RuSn6Bi2 in P-62m was studied in r2SCAN+rVV10 (remark: metallic, and in good metals electrons carry most of the heat), where its B/G equals 4.46, its longitudinal wave speed c<sub>L</sub> equals 3.02 km/s, its shear sound velocity equals 1.25 km/s, its mean acoustic wave velocity equals 1.42 km/s, its θ<sub>Debye</sub> equals 142 K and its minimum lattice contribution to the thermal conductivity equals 0.35 W m-1 K-1.
orthorhombic Sm-Pt-Sn compound SmPtSn in Pnma, orthorhombic was studied in r2SCAN (remark: metallic, and in good metals electrons carry most of the heat), where its B/G equals 2.45, its longitudinal wave speed c<sub>L</sub> equals 3.93 km/s, its shear sound velocity equals 2.02 km/s, its mean acoustic wave velocity equals 2.26 km/s, its θ<sub>Debye</sub> equals 238 K and its minimum lattice contribution to the thermal conductivity equals 0.55 W m-1 K-1.
Within r2SCAN, cubic Ca-Au-Bi compound CaAu<sub>4</sub>Bi in F-43m, cubic (remark: metallic, and in good metals electrons carry most of the heat) is found to have a B/G of 3.82, a longitudinal wave speed c<sub>L</sub> of 3.17 km/s, a shear sound velocity of 1.40 km/s, a mean acoustic wave velocity of 1.58 km/s, a θ<sub>Debye</sub> of 170 K and a minimum lattice contribution to the thermal conductivity of 0.43 W m-1 K-1.
Within r2SCAN, Sr4Ag2O in I4/mmm (remark: metallic, and in good metals electrons carry most of the heat) is found to have a B/G of 2.04, a longitudinal wave speed c<sub>L</sub> of 3.54 km/s, a shear sound velocity of 1.93 km/s, a mean acoustic wave velocity of 2.15 km/s, a θ<sub>Debye</sub> of 206 K and a minimum lattice contribution to the thermal conductivity of 0.43 W m-1 K-1.
Within r2SCAN, tetragonal Hf-Zr-Ir compound Hf<sub>2</sub>ZrIr<sub>9</sub> in P4/mmm, tetragonal (remark: metallic, and in good metals electrons carry most of the heat) is found to have a B/G of 1.78, a longitudinal wave speed c<sub>L</sub> of 5.15 km/s, a shear sound velocity of 2.92 km/s, a mean acoustic wave velocity of 3.24 km/s, a θ<sub>Debye</sub> of 388 K and a minimum lattice contribution to the thermal conductivity of 0.99 W m-1 K-1.
Within r2SCAN, inverse Heusler RhFe<sub>2</sub>Si (remark: metallic, and in good metals electrons carry most of the heat) is found to have a B/G of 2.90, a longitudinal wave speed c<sub>L</sub> of 6.24 km/s, a shear sound velocity of 3.03 km/s, a mean acoustic wave velocity of 3.41 km/s, a θ<sub>Debye</sub> of 443 K and a minimum lattice contribution to the thermal conductivity of 1.3 W m-1 K-1.
Within r2SCAN, cubic Pd-Au compound Pd<sub>7</sub>Au in Fm-3m, cubic (remark: metallic, and in good metals electrons carry most of the heat) is found to have a B/G of 3.35, a longitudinal wave speed c<sub>L</sub> of 4.42 km/s, a shear sound velocity of 2.05 km/s, a mean acoustic wave velocity of 2.30 km/s, a θ<sub>Debye</sub> of 276 K and a minimum lattice contribution to the thermal conductivity of 0.77 W m-1 K-1.
ZnTa4Te4Se4 in F-43m was studied in r2SCAN+rVV10, where its B/G equals 1.85, its longitudinal wave speed c<sub>L</sub> equals 3.75 km/s, its shear sound velocity equals 2.10 km/s, its mean acoustic wave velocity equals 2.34 km/s, its θ<sub>Debye</sub> equals 239 K and its minimum lattice contribution to the thermal conductivity equals 0.52 W m-1 K-1.
Within r2SCAN+rVV10, tetragonal BaSr<sub>3</sub>Bi<sub>2</sub>O (barium strontium bismuth oxide) in I4mm, tetragonal is found to have a B/G of 1.51, a longitudinal wave speed c<sub>L</sub> of 3.45 km/s, a shear sound velocity of 2.05 km/s, a mean acoustic wave velocity of 2.27 km/s, a θ<sub>Debye</sub> of 211 K and a minimum lattice contribution to the thermal conductivity of 0.41 W m-1 K-1.
Within r2SCAN, Sc3RuIr2 in P-3m1 (remark: metallic, and in good metals electrons carry most of the heat) is found to have a B/G of 2.06, a longitudinal wave speed c<sub>L</sub> of 5.21 km/s, a shear sound velocity of 2.83 km/s, a mean acoustic wave velocity of 3.15 km/s, a θ<sub>Debye</sub> of 369 K and a minimum lattice contribution to the thermal conductivity of 0.94 W m-1 K-1.
tetragonal Mg-Mn-Rh compound MgMn<sub>2</sub>Rh<sub>3</sub> in P4/mmm, tetragonal was studied in r2SCAN (remark: metallic, and in good metals electrons carry most of the heat), where its B/G equals 1.99, its longitudinal wave speed c<sub>L</sub> equals 5.49 km/s, its shear sound velocity equals 3.01 km/s, its mean acoustic wave velocity equals 3.36 km/s, its θ<sub>Debye</sub> equals 413 K and its minimum lattice contribution to the thermal conductivity equals 1.1 W m-1 K-1.
monoclinic CoNiP<sub>2</sub>O<sub>7</sub> in C2, monoclinic was studied in r2SCAN+U, where its B/G equals 2.49, its longitudinal wave speed c<sub>L</sub> equals 7.40 km/s, its shear sound velocity equals 3.79 km/s, its mean acoustic wave velocity equals 4.24 km/s, its θ<sub>Debye</sub> equals 573 K and its minimum lattice contribution to the thermal conductivity equals 1.7 W m-1 K-1.
BaCuPS4 in I-4 was studied in r2SCAN+rVV10, where its B/G equals 3.43, its longitudinal wave speed c<sub>L</sub> equals 3.95 km/s, its shear sound velocity equals 1.81 km/s, its mean acoustic wave velocity equals 2.04 km/s, its θ<sub>Debye</sub> equals 206 K and its minimum lattice contribution to the thermal conductivity equals 0.48 W m-1 K-1.
Within r2SCAN, orthorhombic NbMnSi (niobium manganese silicide) in Pnma, orthorhombic (remark: metallic, and in good metals electrons carry most of the heat) is found to have a B/G of 1.51, a longitudinal wave speed c<sub>L</sub> of 7.10 km/s, a shear sound velocity of 4.21 km/s, a mean acoustic wave velocity of 4.67 km/s, a θ<sub>Debye</sub> of 575 K and a minimum lattice contribution to the thermal conductivity of 1.5 W m-1 K-1.
Within r2SCAN, hexagonal Sc-Pd-Cu-In compound Sc<sub>3</sub>Pd<sub>2</sub>CuIn<sub>3</sub> in P-62m, hexagonal (remark: metallic, and in good metals electrons carry most of the heat) is found to have a B/G of 2.16, a longitudinal wave speed c<sub>L</sub> of 4.76 km/s, a shear sound velocity of 2.55 km/s, a mean acoustic wave velocity of 2.85 km/s, a θ<sub>Debye</sub> of 318 K and a minimum lattice contribution to the thermal conductivity of 0.77 W m-1 K-1.
NaCl-type AmSb was studied in r2SCAN+rVV10 (remark: metallic, and in good metals electrons carry most of the heat), where its B/G equals 2.06, its longitudinal wave speed c<sub>L</sub> equals 2.93 km/s, its shear sound velocity equals 1.59 km/s, its mean acoustic wave velocity equals 1.78 km/s, its θ<sub>Debye</sub> equals 167 K and its minimum lattice contribution to the thermal conductivity equals 0.34 W m-1 K-1.
Within r2SCAN, orthorhombic Ca-Ni-Cu compound Ca<sub>2</sub>Ni<sub>5</sub>Cu<sub>5</sub> in Pmmm, orthorhombic (remark: metallic, and in good metals electrons carry most of the heat) is found to have a B/G of 2.03, a longitudinal wave speed c<sub>L</sub> of 5.47 km/s, a shear sound velocity of 2.98 km/s, a mean acoustic wave velocity of 3.33 km/s, a θ<sub>Debye</sub> of 412 K and a minimum lattice contribution to the thermal conductivity of 1.1 W m-1 K-1.
orthorhombic MoCsO<sub>2</sub>F<sub>3</sub> in Imma, orthorhombic was studied in r2SCAN, where its B/G equals 2.44, its longitudinal wave speed c<sub>L</sub> equals 2.96 km/s, its shear sound velocity equals 1.52 km/s, its mean acoustic wave velocity equals 1.71 km/s, its θ<sub>Debye</sub> equals 193 K and its minimum lattice contribution to the thermal conductivity equals 0.48 W m-1 K-1.
monoclinic BiCo<sub>2</sub>F<sub>9</sub> (bismuth cobalt fluoride) in C2, monoclinic was studied in r2SCAN+U, where its B/G equals 1.21, its longitudinal wave speed c<sub>L</sub> equals 3.17 km/s, its shear sound velocity equals 1.98 km/s, its mean acoustic wave velocity equals 2.18 km/s, its θ<sub>Debye</sub> equals 272 K and its minimum lattice contribution to the thermal conductivity equals 0.69 W m-1 K-1.
tetragonal La<sub>2</sub>Ni<sub>3</sub>IrSi<sub>4</sub> (lanthanum nickel iridium silicide) in P-4m2, tetragonal was studied in r2SCAN (remark: metallic, and in good metals electrons carry most of the heat), where its B/G equals 1.82, its longitudinal wave speed c<sub>L</sub> equals 5.54 km/s, its shear sound velocity equals 3.12 km/s, its mean acoustic wave velocity equals 3.47 km/s, its θ<sub>Debye</sub> equals 407 K and its minimum lattice contribution to the thermal conductivity equals 1.0 W m-1 K-1.
sidorenkite (sodium manganese carbonophosphate) was studied in r2SCAN+U, where its B/G equals 3.17, its longitudinal wave speed c<sub>L</sub> equals 5.59 km/s, its shear sound velocity equals 2.63 km/s, its mean acoustic wave velocity equals 2.96 km/s, its θ<sub>Debye</sub> equals 387 K and its minimum lattice contribution to the thermal conductivity equals 1.2 W m-1 K-1.
Within r2SCAN, monoclinic CoCu<sub>4</sub>Ge<sub>2</sub>S<sub>7</sub> in C2, monoclinic is found to have a B/G of 2.19, a longitudinal wave speed c<sub>L</sub> of 5.48 km/s, a shear sound velocity of 2.92 km/s, a mean acoustic wave velocity of 3.26 km/s, a θ<sub>Debye</sub> of 369 K and a minimum lattice contribution to the thermal conductivity of 0.91 W m-1 K-1.
Within r2SCAN+rVV10, monoclinic CmSCl in P2<sub>1</sub>/c, monoclinic is found to have a B/G of 2.05, a longitudinal wave speed c<sub>L</sub> of 3.43 km/s, a shear sound velocity of 1.86 km/s, a mean acoustic wave velocity of 2.08 km/s, a θ<sub>Debye</sub> of 210 K and a minimum lattice contribution to the thermal conductivity of 0.46 W m-1 K-1.
Within r2SCAN+rVV10, rhombohedral AgCrTe<sub>2</sub> (silver chromium telluride) in R3m, rhombohedral is found to have a B/G of 2.92, a longitudinal wave speed c<sub>L</sub> of 3.59 km/s, a shear sound velocity of 1.74 km/s, a mean acoustic wave velocity of 1.96 km/s, a θ<sub>Debye</sub> of 197 K and a minimum lattice contribution to the thermal conductivity of 0.45 W m-1 K-1.
Within r2SCAN+U, orthorhombic BiMnCr<sub>2</sub>O<sub>8</sub> (bismuth manganese chromium oxide) in Cmmm, orthorhombic (remark: metallic, and in good metals electrons carry most of the heat) is found to have a B/G of 2.09, a longitudinal wave speed c<sub>L</sub> of 7.27 km/s, a shear sound velocity of 3.93 km/s, a mean acoustic wave velocity of 4.38 km/s, a θ<sub>Debye</sub> of 595 K and a minimum lattice contribution to the thermal conductivity of 1.8 W m-1 K-1.
monoclinic Co-Ir compound Co<sub>2</sub>Ir in Cm, monoclinic was studied in r2SCAN (remark: metallic, and in good metals electrons carry most of the heat), where its B/G equals 2.18, its longitudinal wave speed c<sub>L</sub> equals 5.47 km/s, its shear sound velocity equals 2.92 km/s, its mean acoustic wave velocity equals 3.26 km/s, its θ<sub>Debye</sub> equals 422 K and its minimum lattice contribution to the thermal conductivity equals 1.2 W m-1 K-1.
Within r2SCAN+rVV10, monoclinic Ba<sub>2</sub>SrAl<sub>2</sub>P<sub>4</sub> (barium strontium aluminum phosphide) in C2/m, monoclinic is found to have a B/G of 1.64, a longitudinal wave speed c<sub>L</sub> of 4.71 km/s, a shear sound velocity of 2.73 km/s, a mean acoustic wave velocity of 3.03 km/s, a θ<sub>Debye</sub> of 304 K and a minimum lattice contribution to the thermal conductivity of 0.64 W m-1 K-1.
Within r2SCAN, trigonal Ba<sub>3</sub>Zr<sub>2</sub>TiO<sub>9</sub> (barium zirconium titanium oxide) in P-3m1, trigonal is found to have a B/G of 1.61, a longitudinal wave speed c<sub>L</sub> of 7.06 km/s, a shear sound velocity of 4.12 km/s, a mean acoustic wave velocity of 4.57 km/s, a θ<sub>Debye</sub> of 563 K and a minimum lattice contribution to the thermal conductivity of 1.5 W m-1 K-1.
apatite-type Cd<sub>5</sub>P<sub>3</sub>O<sub>12</sub>Cl was studied in r2SCAN, where its B/G equals 2.87, its longitudinal wave speed c<sub>L</sub> equals 5.18 km/s, its shear sound velocity equals 2.52 km/s, its mean acoustic wave velocity equals 2.84 km/s, its θ<sub>Debye</sub> equals 362 K and its minimum lattice contribution to the thermal conductivity equals 1.0 W m-1 K-1.
Within r2SCAN, Sc4Ru3Rh in I4/mmm (remark: metallic, and in good metals electrons carry most of the heat) is found to have a B/G of 2.45, a longitudinal wave speed c<sub>L</sub> of 5.60 km/s, a shear sound velocity of 2.88 km/s, a mean acoustic wave velocity of 3.23 km/s, a θ<sub>Debye</sub> of 379 K and a minimum lattice contribution to the thermal conductivity of 0.98 W m-1 K-1.
Within r2SCAN, La8In2Bi in C2/m (remark: metallic, and in good metals electrons carry most of the heat) is found to have a B/G of 1.95, a longitudinal wave speed c<sub>L</sub> of 2.98 km/s, a shear sound velocity of 1.64 km/s, a mean acoustic wave velocity of 1.83 km/s, a θ<sub>Debye</sub> of 169 K and a minimum lattice contribution to the thermal conductivity of 0.34 W m-1 K-1.
Within r2SCAN+U, monoclinic Y<sub>5</sub>Mo<sub>2</sub>O<sub>12</sub> (yttrium molybdenum oxide) in C2/m, monoclinic is found to have a B/G of 2.19, a longitudinal wave speed c<sub>L</sub> of 7.08 km/s, a shear sound velocity of 3.77 km/s, a mean acoustic wave velocity of 4.21 km/s, a θ<sub>Debye</sub> of 531 K and a minimum lattice contribution to the thermal conductivity of 1.5 W m-1 K-1.